Calculated properties

Q: What does r²SCAN+rVV10 give for the reaction [CHO2]* + HfCp(NMe2)3 → NMe2* + [CHO2]Hf(C5H5)(NMe2)2 (HfCp(NMe2)3 = (cyclopentadienyl)tris(dimethylamido)hafnium) at a full inhibitor layer of HCOOH (bound by HCOOH + OH* → CHO2* + H2O; 4.1 per nm²), less one molecule per cell, on amorphous SiO2 with 4.1 OH/nm² (1.45 nm² cell) (remark: not checked against measurements; one patch of a glass that a learned potential made; the separated products may be too high; the slab has a lower form)?
A: The reaction energy (from the separated reactants to the separated products) is -0.85 eV.

Q: What does one-shot HSE06 on r²SCAN+rVV10 orbitals and geometries give for a freestanding (001)-oriented Hf0.5Zr0.5O2 thin film 8 cation layers thick, cut from the ferroelectric orthorhombic Pca2_1 phase (polar axis c, Hf and Zr in alternate planes, with 1 × (F⁻ added on the positive face and O replaced by F on the negative face) per 26 Å² cell) (remark: not checked against measurements)?
A: The surface energy (mean of both faces, relative to the crystal and free HF and H2O at 0 K) is 1.00 J/m², the energy relative to the bulk monoclinic (P21/c) phase and free HF and H2O at 0 K is 274.0 meV per cation and the energy of the crystal that it was cut from relative to the bulk monoclinic (P21/c) phase is 66.7 meV per cation.